r2SCAN+rVV10 gives Ba2TaAs3 (space group Cmcm) a plasma frequency of 2.01 eV, a Fermi-surface rms average of v_F of 3.72 ×10⁵ m/s, an electrical resistivity times electron MFP of 52.8 ×10⁻¹⁶ Ω m², a lowest free-carrier plasma energy of 1.10 eV, a ħω_p (max) of 3.05 eV and a ρλ product along the best axis of 29.5 ×10⁻¹⁶ Ω m².
DFT (r2SCAN) gives BaIrSn2Ge (space group I4mm) a plasma frequency of 3.43 eV, a Fermi-surface rms average of v_F of 5.24 ×10⁵ m/s, an electrical resistivity times electron MFP of 23.8 ×10⁻¹⁶ Ω m², a lowest free-carrier plasma energy of 3.03 eV, a ħω_p (max) of 4.13 eV and a ρλ product along the best axis of 16.9 ×10⁻¹⁶ Ω m².
DFT (r2SCAN) gives La2AgZn4Ga3 (space group P-4m2) a plasma frequency of 4.50 eV, a Fermi-surface rms average of v_F of 6.64 ×10⁵ m/s, an electrical resistivity times electron MFP of 16.8 ×10⁻¹⁶ Ω m², a lowest free-carrier plasma energy of 4.15 eV, a ħω_p (max) of 4.66 eV and a ρλ product along the best axis of 14.9 ×10⁻¹⁶ Ω m².
r2SCAN+rVV10 gives BaPd2Bi (space group Pmmn) a plasma frequency of 3.45 eV, a Fermi-surface rms average of v_F of 5.20 ×10⁵ m/s, an electrical resistivity times electron MFP of 23.4 ×10⁻¹⁶ Ω m², a lowest free-carrier plasma energy of 1.73 eV, a ħω_p (max) of 4.68 eV and a ρλ product along the best axis of 13.6 ×10⁻¹⁶ Ω m².